First-principles data

A-lanthanum(III) oxide, H interstitial adjacent to Y replacing La (H$_{\mathrm{i}}$–Y$_{\mathrm{La}}$), charge 0, spin 1/2, about Cs symmetry, nucleus: H with 6 O at 2.45 to 2.56 Å and 6 La at 2.72 to 2.77 Å, part of the defect and with the most spin by PBEsol on HSE06 geometries (remark: this charge is never the stable one) → isotropic ¹H hyperfine coupling a 921 MHz, axial ¹H hyperfine coupling b (A∥ = a + 2b) 1.93 MHz, net spin on the atom (in its Voronoi cell) 0.542 electrons